When Na2WTcO6 (P21/c) is calculated with r2SCAN, the heat of formation is -2.10 eV per atom.